First-principles data

| Compound | Symmetry | Theory | Average linear thermal expansivity at T = 300 K from a full QHA calculation with r2SCAN+U [ppm/°C] | Degree of cancellation of the positive thermal expansivity contribution by negative-γ phonon modes at T = 300 K (Hubbard-corrected r2SCAN) [%] |
|---|---|---|---|---|
| Na$_4$Cu$_3$FeO$_8$ | R-3m, No. 166 | r2SCAN+U | 15.0 | 0.00 |
| double perovskite Ca$_2$NiWO$_6$ | - | r2SCAN+U | 9.6 | 0.00 |